First-principles data

* Si(100)-(2×1), with one H on each dimer atom versus amorphous SiO2 with 4.1 OH per nm², initial uptake of Si3H8 with no inhibitor, precursor at 10 Pa: transition-state theory on ωB97M-V//r²SCAN+rVV10 (no better than guessing on published processes) (remark: r2SCAN+rVV10 missed its lab check on sticking probabilities; first steps on ideal surfaces, not a film's selectivity; one patch of a glass that a learned potential made; the slab has a lower form; this approach missed its lab check on selectivity) log10 of the uptake rate on hydrogen-terminated silicon relative to SiO2 at 400 °C -6.1, log10 of the uptake rate on hydrogen-terminated silicon relative to SiO2 at 500 °C -5.2, log10 of the uptake rate on hydrogen-terminated silicon relative to SiO2 at 600 °C -4.5